Computed values

RuAl2 (No. 139), substitutional niobium impurity at the aluminum site, 1 out of 18 by r2SCAN+D3(BJ)-ATM (remark: doubtful: the moment doesn't fit the electron count, so bands are partly filled on this k-mesh) -> net spin moment of the cell 1.482 μB, largest spin moment on one atom 0.400 μB
Zn3STeSe (Cc) by PET-MAD-S 1.6 (machine-learned potential) -> bulk modulus 59 GPa
B3 aluminum antimonide, substitutional lithium impurity at the aluminum site, 1 out of 27 by DFT-PBEsol (remark: doubtful: the moment doesn't fit the electron count, so bands are partly filled on this k-mesh) -> theoretical widest gap near the Fermi level 1.038 eV, theoretical gap between filled and empty levels 0.000 eV; vs measured: undoped AlSb (zincblende, F-43m): band gap = 1.6 eV (0 K)
TaNb3Co4P4 (No. 6) by SOGGA11 -> theoretical band gap 0.00 eV
fluorite-type PtSn2, substitutional aluminum impurity at the platinum site, 1 out of 8 by hybrid DFT (HSE06) (remark: doubtful: it includes the strain energy of another functional's geometry) -> substitution energy 2.43 eV
NaRuBi2O6 (P21/c), (001) surface, 16.0 Å film by DFT (r2SCAN) (remark: not the ground state) -> ionization energy 4.50 eV
Ru3NiAl6 (Amm2) by DFT-PBEsol -> formation energy -0.63 eV per atom
Nb2Te3 (P21/m) by r2SCAN+SOC -> density of states within about 0.2 eV of the Fermi level 0.457 states/eV per atom